Calculated properties

Within HSE06 at r²SCAN's lattice, P at the C position paired with a vacant C site in 4H-SiC (4H structure, charge state -1, defect point group C1) (remark: the structure may be metastable in r2SCAN) is found to have a mean P–Si distance (defect P to 3 Si neighbours) of 2.162 Å.